[ωB97M-V//ωB97X-D3(BJ)] the gas-phase dissociation CF3NO⁻ → CF3⁻ + NO, parent molecule: trifluoronitrosomethane (remark: not checked against measurements): dissociation energy at 0 K = 1.69 eV
[r²SCAN] TiAl in P4/mmm, freestanding 0.6-nm-diameter nanowire oriented along the [110] direction, indices of the four-atom cell, 5 atoms per repeat, as Al3Ti2, 300 K, current along the wire (remark: not checked against measurements; magnetic here, unlike the bulk, perhaps spuriously; another spin state competes): ballistic conductance at E − EF = -0.2 eV = 1.70 G₀, ballistic conductance at E − EF = -0.1 eV = 2.43 G₀, ballistic conductance at E − EF = +0.1 eV = 3.09 G₀, ballistic conductance at E − EF = +0.2 eV = 3.22 G₀
[PBE0-D3(BJ)//ωB97X-D3(BJ)] the gas-phase dissociative electron attachment e⁻ + ScF3 → ScF2 + F⁻ (remark: not checked against measurements): minimum energy thermochemically required for the reaction at 0 K = 3.42 eV
[transition-state theory on HSE06-D3(BJ)//r²SCAN+rVV10 with a ωB97M-V cluster correction] (0001)-oriented beta-Si3N4 with surface concentrations of 6.0 NH2/nm2 and 6.0 NH/nm2, reaction N-H* + SiMe3(NHSiMe3) → N-SiMe2(NHSiMe3)* + CH4 (first ligand exchange), A_cell = 1.50 nm² (remark: r2SCAN+rVV10 missed its lab check on barriers): log10 k for the surface reaction of the adsorbed reactant (k in s⁻¹, 100 °C) = -19.6, log10 k for the surface reaction of the adsorbed reactant (k in s⁻¹, 200 °C) = -13.0, log10 k for the surface reaction of the adsorbed reactant (k in s⁻¹, 300 °C) = -8.8, log10 k for the surface reaction of the adsorbed reactant (k in s⁻¹, 400 °C) = -5.8
[B3LYP-D4/C-PCM with 12 explicit outer waters] [Fe(C3H4N2)(H2O)5]³⁺ in aqueous solution, octahedral, sextet, ligand bound by 1 ring N, protonated at ring N; ligand, in any protonation state: pyrazole: average Fe–N(ring) bond length = 2.083 Å, Fe–water bond distance (avg.) = 2.046 Å, total number of HBs donated to the outer solvating waters = 10, number of hydrogen bonds accepted from outer-sphere water molecules = 1
[PBEsol on r²SCAN+rVV10 geometries] anatase TiO2 with 1 Be for Ti and 2 Ta for Ti in 8 formula units, lowest arrangement found, stress-free, space group P1, the ideal anatase cell's axes a ≤ b (remark: this method missed its lab check): electronic dielectric constant along a = 5.92, ε∞ along b = 6.06, optical dielectric constant along the c axis = 5.49
[transition-state theory on HSE06-D3(BJ)//r²SCAN+rVV10] amorphous SiO2 surface with an OH density of 4.1 nm⁻², Mo(CO)6 adsorbed, in-plane cell area 1.45 nm² (remark: not checked against measurements; one patch of a glass that a learned potential made; the slab has a lower form): Arrhenius activation energy of molecular desorption at 250 °C = 0.78 eV, lg(k_des/s⁻¹), molecular desorption, T = 150 °C = 8.3, lg(k_des/s⁻¹), molecular desorption, T = 250 °C = 10.1, lg(k_des/s⁻¹), molecular desorption, T = 350 °C = 11.3, lg(k_des/s⁻¹), molecular desorption, T = 450 °C = 12.1
[HSE06 on r²SCAN+rVV10 geometries] wurtzite-type GaN with yttrium substituted on 16.7% of the cation sites, (0001) thin film, +1% epitaxial strain, one Ga40Y8N48 SQS supercell, lowest unconstrained path found for ferroelectric switching of 48 f.u.: calculated electronic band gap (at the transition state) = 2.81 eV
[r²SCAN-D4//ωB97X-D3(BJ)] gas-phase ion-pair formation e⁻ + GeCl3(NHtBu) → GeCl2(NHtBu)⁺ + Cl⁻ + e⁻ (remark: not checked against measurements): minimum energy thermochemically required for the reaction at 0 K = 7.54 eV
[HSE06-D3(BJ)//r²SCAN+rVV10] fluorinated In2O3(111) surface of the bixbyite phase at a F coverage of 3.4 nm⁻², reaction In(C2H5)2* + F* + Zn(C2H5)2(g) → In(C2H5)3* + ZnF(C2H5)(g) at a top In atom (originally bonded to 3 O and 3 F), 1.78 nm² slab cell (remark: not checked against measurements; a state may be metastable): reaction energy of the ligand's uptake = 1.13 eV
[ωB97M-V//r²SCAN+rVV10] amorphous WO3 with an OH density of 4.1 nm⁻², as a model of native W oxide, reaction [C4H12NSi]H* + Ru(EtCp)2 → [C4H12NSi]Ru(EtCp)* + EtCpH (Ru(EtCp)2 = bis(ethylcyclopentadienyl)ruthenium) at a full inhibitor layer of bis(dimethylamino)dimethylsilane (bound by SiMe2(NMe2)2 + 2 H* → SiC4H13N* + C2H7N; 2.0 per nm²), in-plane cell area 1.46 nm² (remark: not checked against measurements; a structure isn't fully relaxed; from a constrained structure, not a true saddle; one patch of a glass that a learned potential made): energy of the transition state with respect to the separated reactants = 4.33 eV, activation barrier relative to the adsorbed state = 5.30 eV
[rev-vdW-DF2] dissociation step *CH3C(O)2CC(CH)O → *CH3C(O)O + *CHC(C)O on the (10-15) facet of Ru (remark: not checked against measurements): reaction energy relative to isolated adsorbed species, without coadsorbate interactions = -0.98 eV
[scalar-relativistic r²SCAN] chromium–ruthenium neutral-atom pair in isolation, lowest electronic state obtained, classical binary collision, repulsive part of the potential only, chromium on ruthenium at rest, incident energy in the lab frame (remark: not checked against measurements): nuclear stopping cross section per target atom at a projectile energy of 151 eV = 243 eV Å², nuclear stopping cross section per target atom at a projectile energy of 454 eV = 477 eV Å², nuclear stopping cross section per target atom at a projectile energy of 1514 eV = 918 eV Å², nuclear stopping cross section per target atom at a projectile energy of 4543 eV = 1440 eV Å²
[r²SCAN] amorphous In-Ga-Zn oxide (In:Ga:Zn = 5:1:6), O atom (bonded to 3 In; to 2 In and 1 Zn without the defect; 1.52 Å from the defect) at interstitial H (charge -1; as a hydroxyl; nearest metals Zn at 2.3 Å, In at 2.6 Å, In at 2.8 Å, Zn at 2.9 Å and In at 2.9 Å) (remark: such values missed their lab check; a learned potential made the glass; it may ionize in a larger cell; metals trap two of the electrons, and in HSE06 such forms are almost never as stable as charge +1): C_Q(¹⁷O) = -2.97 MHz, asymmetry ηQ of the quadrupole coupling tensor = 0.36
[rev-vdW-DF2] adsorbed Mo(CO)2(NO) on Mo(321) (remark: this method missed its lab check; some starts fell apart, so it may be short-lived): E_form (ref. Mo(s), CH4(g), H2O(g), NH3(g), H2(g)) = 1.61 eV
[r²SCAN] am-InGaZnO4, O atom (bonded to 3 In and 1 Zn; 2.78 Å from the defect) at an O vacancy holding one H (charge -1; as H on metal; the missing O was bonded to 3 In and 1 Ga; nearest metals Ga at 1.5 Å, Zn at 1.9 Å, Ga at 2.2 Å, Zn at 3.2 Å and Ga at 3.3 Å) (remark: not checked against measurements; a learned potential made the glass; metals trap two of the electrons, and in HSE06 such forms are almost never as stable as charge +1; without the cell's charged background, about 0.2 eV higher per unit of positive charge; with the core hole its sign may differ): initial-state O 1s core-level binding energy shift relative to the O average in the defect-free film = 0.38 eV, O 1s binding energy shift in the initial-state approximation, relative to the same atom without the defect = 0.26 eV
[r²SCAN+rVV10] O3 adsorbed on a free monolayer of MoS2, with one top S in 16 missing, coverage 0.72 per nm², intact (remark: at best metastable, as a reacted form is lower in r2SCAN+rVV10): shortest bond length between an O atom of the adsorbate and an Mo atom of the surface = 2.07 Å, largest O-O bond length change upon adsorption = 0.158 Å
[rev-vdW-DF2] the reaction cyclo[CCCH2CH2CH(O)CHCH2CH2]* → cyclo[CCCH2CH2CCH(O)CH2CH2]* + H* on Ir(211): carbon-hydrogen distance in the activated complex (bond being broken) = 1.44 Å, imaginary frequency of the transition state (magnitude, rigid slab) = 654 cm^-1, total net Bader charge of the adsorbed species in the TS geometry = -0.79 e, ZPE correction to Ea,fwd = -0.19 eV
[harmonic transition-state theory on RPBE//rev-vdW-DF2] the reaction HCHO* → HCO* + H* on Ru/Si-terminated CsCl-type RuSi(110): log10 kf(200 °C) in s⁻¹ = 5.8, log10 kf(300 °C) in s⁻¹ = 7.1, log10 kf(400 °C) in s⁻¹ = 7.9, log10 of the backward rate constant in site⁻¹ s⁻¹ at 300 °C and unit coverages = 7.1, log10 of the reaction probability per gas-surface collision at 300 °C = -7.8
[RPBE] Co at the Σ17 (410)[001] symmetric tilt grain boundary in fcc Cu, one solute atom per 0.79 nm² (remark: only its sign in r2SCAN was checked against measurements): free-surface minus interface segregation energy per solute atom (Rice-Wang, negative = embrittling), with the most stable site on either fracture surface = -0.11 eV
[HSE] cubic AlAs, La dopant on an Al site, Δμi = 0 for all elements, relative to the elemental phases (remark: a hybrid suits this metal reservoir poorly; not checked against measurements): formation energy (EF = Eg/2) = 0.32 eV, ground-state defect charge for EF − EV = Eg/2 = 0.00 e, charge-state +1 formation energy (EF at the VB maximum) = -0.07 eV, charge-state 0 formation energy (EF at the VB maximum) = 0.32 eV
[LAK] B2 MgAu (remark: not checked against measurements): ballistic conductance per unit area across the (001) plane = 0.822 ×10¹⁵ S/m², ballistic conductance per unit area across the (110) plane = 0.852 ×10¹⁵ S/m², ballistic conductance per unit area across the (111) plane = 0.897 ×10¹⁵ S/m², direction-averaged specific Sharvin conductance = 0.854 ×10¹⁵ S/m²
[ωB97M-V//ωB97X-D3(BJ)] vapor-phase elimination of atomic I from TiOI2 to give TiOI (remark: not checked against measurements; unsure, as CCSD(T) disagrees): bond dissociation energy (BDE) at 0 K = 2.71 eV
[PBE0-D3(BJ)//ωB97X-D3(BJ)] gas-phase pre-insertion complex of RuOF4 and SiH2 leading to RuO(SiH2F)F3, spin multiplicity 1 (remark: not checked against measurements; spin-contaminated): relative enthalpy at 298 K (vs. separated reactants) = -296.6 kJ mol⁻¹